Simulation summary

1. Ge, substitutional cobalt atom (CoGe), at the measured lattice, charge -1, spin 1, about C3v symmetry, nucleus: Ge with 4 Ge at 2.44 to 2.45 Å, 6.18 Å from the atom with the most spin, mean of 6 alike: r²SCAN on HSE06 geometries (remark: sensitive to the k-mesh; the isotropic part lacks core polarization) ⁷³Ge Fermi contact hyperfine interaction -5.59 MHz, b(⁷³Ge) (hyperfine tensor with A∥ = a + 2b) -0.33 MHz